First-principles data

Crystal	Symmetry	Case	Method	Remark	Result	lab value
Ac1 N2 Y1	Pna2$_1$	-	r²SCANh	-	computed band gap 2.13 eV	-
Sc4 Se3 Sn1	I4/mmm	-	PBEsol	-	net moment 0.00 μB per atom	-
K2PtO2	I4/mmm	ion: Cu, by: interstitial, directions: 1	r²SCAN+rVV10 (on a learned potential's structures, which DFT didn't relax again where its forces were small, with any size correction from that potential's own relaxations)	here with no correction for the supercell's size	migration barrier for interstitial Cu along the easiest path 0.63 eV	-
Ca1 Cl1 Mg1 P1	P6$_3$mc	-	HSE06	-	energy of formation -1.58 eV per atom	-
Br2 Ir1 La2	P-3m1	(0001) surface, slab: large	r²SCAN	-	adsorption energy of H by r2SCAN -0.43 eV; adsorption energy of CO by r2SCAN -0.03 eV; adsorption energy of H less that of CO by r2SCAN -0.41 eV	-
Ga1 La3 Mg3 Ni2	P-62m	-	PBEsol	-	net moment 0.00 μB per atom	-
Sr3V2O8	R-3m	-	DD-r²SCANH with spin-orbit coupling	-	computed band gap 6.63 eV	optical gap 3.85 eV (rhombohedral, fundamental absorption boundary, optical absorption)
bismuth disulfide	Cmc2$_1$	-	vdW-DF-cx	-	barrier to sliding 3.17 meV/Å²	-
S1 Se5	C2	-	the study of doping limits (r²SCAN+rVV10, against HSE06's band edges)	-	p-type doping limit above the valence-band top -0.81 eV	-
C2 Hf3 Sb2	P-3m1	-	PBEsol	-	density 10.17 g/cm³; energy above competing phases -4 meV/atom; states at Fermi level 0.18 per eV per atom	-
O3 Rb1 Sb1	Pn-3	NSP calculation	r²SCAN+rVV10	-	volume 15.3 Å³ per atom	-
CrB-type YCo	-	-	r²SCAN+rVV10	-	bulk modulus 72 GPa	-
F4 Pb2 S1 Zn1	Pm	-	r²SCAN	-	net moment 0.00 μB per atom	-
Al3 Ga1 Ni4	Im-3m	-	r²SCAN	-	volume 11.7 Å³ per atom	-
F2 O1 Sb2 Sr2 Ti2	I4/mmm	-	r²SCAN	-	energy of formation -2.48 eV per atom	-
Zr5Ge2	C2/c	-	r²SCAN	-	volume 21.1 Å³ per atom	-